Simulation summary

PBEsol gives the neutral V_Si defect (site 1 of 6) in Ge4 Si3 Sn1 (Pm) (32-site supercell, all Δμ = 0 relative to the elemental phases) (remark: doubtful) an energy of formation of 1.84 eV. TM predicts that the neutral V_Au defect in Au1 Ga6 Y1 (P4/mmm) (32-site supercell, all Δμ = 0 relative to the elemental phases) (remark: doubtful: it includes the strain energy of another functional's geometry) has an energy of formation of 0.79 eV. r2SCAN predicts that the neutral Ga_i defect in As5 Ga5 In2 Sb2 (Cm) (42-site supercell, all Δμ = 0 relative to the elemental phases) (remark: doubtful) has an energy of formation of 2.32 eV. r²SCAN+rVV10 gives the neutral Ca_Ir defect in Ca1 Ir1 Mg4 (Pmma) (24-site supercell, all Δμ = 0 relative to the elemental phases) (remark: doubtful: it includes the strain energy of another functional's geometry) an energy of formation of 3.22 eV. PET-OMAD-S (machine-learned potential) predicts that the neutral V_Ba defect in Ba1 Ir1 Zr1 (P4/nmm) (24-site supercell, all Δμ = 0 relative to the elemental phases) has an energy of formation of 1.62 eV. MACE-MPA-0 (machine-learned potential) gives the neutral V_Mn defect (next to 8 Ti) in Mn3 Nb1 Ti2 (P4/mmm) (24-site supercell, all Δμ = 0 relative to the elemental phases) an energy of formation of 1.98 eV. r²SCAN+rVV10 gives a neutral Te-on-As antisite in Pd7ZnAs2Te2 (I4/mmm) (24-atom cell, from the pure elements) an energy of formation of 0.05 eV. rev-vdW-DF2 predicts that the neutral V_Cd defect (site 5 of 5) in Cd5 Mg1 Se2 Te4 (P3m1) (36-site supercell, all Δμ = 0 relative to the elemental phases) (remark: doubtful: it includes the strain energy of another functional's geometry) has an energy of formation of 3.08 eV. r2SCAN gives the neutral V_Nb defect in Al1 Au1 Nb1 (P-6m2) (36-site supercell, all Δμ = 0 relative to the elemental phases) an energy of formation of 1.04 eV. HSE06 gives the neutral V_O defect (2-fold site) in Cu2 Mn1 O5 (C2/m) (32-site supercell, all Δμ = 0 relative to the elemental phases) (remark: doubtful: it includes the strain energy of another functional's geometry) an energy of formation of -4.41 eV. MS1 predicts that the neutral H_i defect in N1 Sc1 Zr4 (P-1) (36-site supercell, all Δμ = 0 relative to the elemental phases) (remark: doubtful: it includes the strain energy of another functional's geometry) has an energy of formation of -1.04 eV. HSE06 predicts that the neutral V_O defect (3-fold site) in Ca1 H1 K3 O8 P2 (C2/m) (30-site supercell, all Δμ = 0 relative to the elemental phases) has an energy of formation of 4.97 eV.